Computed values

We ran r²SCAN on La4Ni3Ir (P-3m1) and found that its density ρ is 7.20 g cm⁻³, its energy above the convex hull of competing phases is 22 meV/atom, its cohesion energy is 5.00 eV atom⁻¹ and its DOS(E_F) is 0.85 per eV per atom.

We ran r²SCAN on trigonal LaNb3O9 (P-3c1) and found that its density ρ is 5.16 g cm⁻³, its energy above the convex hull of competing phases is 52 meV/atom and its cohesion energy is 6.84 eV atom⁻¹.

When cubic Gd2Mo2O7 (Fd-3m) is calculated with r²SCAN, the density ρ is 7.41 g cm⁻³, the energy above the convex hull of competing phases is 44 meV/atom and the cohesion energy is 6.41 eV atom⁻¹.

We ran r²SCAN on cubic ordered Mg0.25Zn0.75Te (P-43m) and found that its density ρ is 5.08 g cm⁻³, its energy above the convex hull of competing phases is 16 meV/atom and its cohesion energy is 2.58 eV atom⁻¹.

When trigonal Rh2Ti2V2N3 (P-3m1) is calculated with OFR2, the density ρ is 7.67 g cm⁻³ and the DOS(E_F) is 0.64 per eV per atom.

When orthorhombic ordered Sn0.75Ge0.25Se (Pmc21) is calculated with r²SCAN+rVV10, the density ρ is 5.85 g cm⁻³, the energy above the convex hull of competing phases is 11 meV/atom and the cohesion energy is 3.54 eV atom⁻¹.

When tetragonal MgCrPt4 (P4/mmm) is calculated with r²SCAN, the density ρ is 15.75 g cm⁻³, the energy above the convex hull of competing phases is 83 meV/atom, the cohesion energy is 5.15 eV atom⁻¹ and the DOS(E_F) is 0.81 per eV per atom.

We ran r²SCAN on Ti5CuAl4 (P4/m) and found that its density ρ is 4.33 g cm⁻³, its energy above the convex hull of competing phases is 16 meV/atom, its cohesion energy is 4.55 eV atom⁻¹ and its DOS(E_F) is 0.50 per eV per atom.

When tetragonal Sc7Ga(AsO4)8 (P-4m2) is calculated with r²SCAN, the density ρ is 4.54 g cm⁻³, the energy above the convex hull of competing phases is 30 meV/atom and the cohesion energy is 5.36 eV atom⁻¹.

We ran r²SCAN on orthorhombic VSbO5 (P212121) and found that its density ρ is 3.91 g cm⁻³, its energy above the convex hull of competing phases is -41 meV/atom and its cohesion energy is 5.05 eV atom⁻¹.

When rhombohedral ThTaN3 (R3m) is calculated with r²SCAN, the density ρ is 11.04 g cm⁻³ and the cohesion energy is 7.24 eV atom⁻¹.

We ran r²SCAN+rVV10 on tetragonal Li4MgIn2GeTe4Se4 (P-42m) and found that its density ρ is 4.39 g cm⁻³ and its cohesion energy is 3.26 eV atom⁻¹.

When monoclinic TaNb11Si11B (Cm) is calculated with r²SCAN, the density ρ is 7.02 g cm⁻³, the energy above the convex hull of competing phases is 77 meV/atom, the cohesion energy is 6.26 eV atom⁻¹ and the DOS(E_F) is 0.48 per eV per atom.

When hexagonal LaScGe3 (P63/mmc) is calculated with GGA-PBEsol, the density ρ is 6.20 g cm⁻³, the energy above the convex hull of competing phases is 45 meV/atom and the DOS(E_F) is 0.68 per eV per atom.

We ran r²SCAN on KSi3As2P (Pbam) and found that its density ρ is 2.89 g cm⁻³, its energy above the convex hull of competing phases is 11 meV/atom and its cohesion energy is 3.76 eV atom⁻¹.

When triclinic ordered K0.5Na0.5AlTeS (P-1) is calculated with r²SCAN+rVV10, the density ρ is 3.12 g cm⁻³, the energy above the convex hull of competing phases is 35 meV/atom and the cohesion energy is 3.74 eV atom⁻¹.

We ran r²SCAN on orthorhombic Cr3BO6 (Pnma) and found that its density ρ is 4.77 g cm⁻³, its energy above the convex hull of competing phases is 20 meV/atom and its cohesion energy is 5.83 eV atom⁻¹.

When orthorhombic Bi2SF4 (Cmc21) is calculated with r²SCAN+rVV10, the density ρ is 7.61 g cm⁻³, the energy above the convex hull of competing phases is 54 meV/atom and the cohesion energy is 3.76 eV atom⁻¹.

When KPtIn (P21/c) is calculated with r²SCAN+rVV10, the density ρ is 6.90 g cm⁻³, the energy above the convex hull of competing phases is 126 meV/atom, the cohesion energy is 3.52 eV atom⁻¹ and the DOS(E_F) is 0.33 per eV per atom.

When orthorhombic LaNb2C3 (Immm) is calculated with r²SCAN, the density ρ is 6.86 g cm⁻³, the cohesion energy is 7.10 eV atom⁻¹ and the DOS(E_F) is 0.314 per eV per atom.

We ran r²SCAN on LuPuO4 (C2/m) and found that its density ρ is 10.95 g cm⁻³, its energy above the convex hull of competing phases is 19 meV/atom and its cohesion energy is 6.61 eV atom⁻¹.

When Ni3Pd2Ga10 (R-3m) is calculated with r²SCAN, the density ρ is 7.61 g cm⁻³, the energy above the convex hull of competing phases is 35 meV/atom, the cohesion energy is 3.73 eV atom⁻¹ and the DOS(E_F) is 0.37 per eV per atom.

We ran r²SCAN+rVV10 on hexagonal Lu2O2Se (lutetium oxyselenide) (P63/mmc) and found that its density ρ is 9.54 g cm⁻³, its energy above the convex hull of competing phases is -88 meV/atom and its cohesion energy is 6.92 eV atom⁻¹.

When monoclinic V2Ni2Pt (C2/m) is calculated with r²SCAN, the density ρ is 10.94 g cm⁻³, the cohesion energy is 5.17 eV atom⁻¹ and the DOS(E_F) is 0.791 per eV per atom.